compound  space group  system  theory  remark  E_form [eV per atom]
MnPt4Li3  Pmmm, No. 47  -  r²SCAN  -  -0.60
NaBeBi  P4/nmm, No. 129  -  r²SCAN  -  -0.09
Ca3SrTa2O9  P-3m1, No. 164  -  TPSS  doubtful: it includes the strain energy of another functional's geometry  -2.91
HfZr3Ti3In  P3m1, No. 156  -  r²SCAN  -  -0.04
BaRuN3  Pmc21, No. 26  -  PBEsol  -  -0.32
RuCu2Al3  P-3m1, No. 164  -  HSE06  -  -0.47
TaW2Co  Fm-3m, No. 225  -  PBEsol  not the ground state  0.25
V5MnCo4  P4/mmm, No. 123  -  r²SCAN  doubtful  -0.16
Au3InSnBi  R3, No. 146  -  PBEsol  -  -0.08
CuTa2O6  Cmmm, No. 65  -  HSE06  doubtful: it includes the strain energy of another functional's geometry  -2.41
NbSn3Se7Te  P3m1, No. 156  -  r²SCAN  doubtful: it includes the strain energy of another functional's geometry  -0.28
AlLiF6  Fm-3m, No. 225  -  r²SCAN  doubtful: a missing or small moment may come from starting with too little spin, or none  -2.49
ScTi3Bi2P2  P-6m2, No. 187  P3m1 configuration, 28% heteroatomic pairs  r²SCAN  doubtful: a label or description may not fit the structure that was computed  -0.94
BaNbP2  R-3m  -  r²SCAN  -  -0.94
HfTaNbWSi2  Ama2, No. 40  -  SCAN+rVV10  doubtful: it includes the strain energy of another functional's geometry  -0.48
H4MnSb3NS6  R3, No. 146  -  PBEsol  -  -0.34